With HSE06, we obtain for a (10-10) film of MgCd3Zn2S6 (about 12 Å thick ({11-20} on the underlying hexagonal axes), with O for the outermost S) an E_vac − E_CBM of 3.54 eV.
With r²SCAN+D3(BJ), we obtain for ordered InSe0.125S0.875 [R3m, rhombohedral] a calculated electronic band gap of 1.16 eV.
Calculations on the NaPoSe2(110) surface [I41/amd, tetragonal] (slab thickness = 8.4 Å) with HSE06 yield a calculated electronic band gap of 0.70 eV.
With vdW-DF-C09, we obtain for Au5Hf [Cmmm, orthorhombic] a calculated electronic band gap of 0.00 eV.
Calculations on Bi_Pb in PbLa3C [R-3m, rhombohedral] (1 of 7 replaced) with PBEsol yield a density of states within about 0.4 eV of the Fermi energy of 0.613 states/eV per atom.
Calculations on Nb3C2 [P4/mbm, tetragonal] with r²SCAN-L yield an enthalpy of formation of -0.26 eV atom⁻¹.
With HSE06, we obtain for nickel perrhenate (NiRe2O8) [P-3m1, trigonal] (remark: doubtful: the run may have ended in a false, metastable or unconverged electronic or spin state) a calculated electronic band gap of 4.92 eV.
Calculations on vanadium oxydifluoride (VOF2) [P1, triclinic] with HISS yield a calculated largest eigenvalue gap in the neighborhood of the Fermi level of 2.373 eV, a calculated gap between the highest occupied and lowest unoccupied levels of 2.373 eV and a maximum site-projected spin moment of 1.562 μ_B.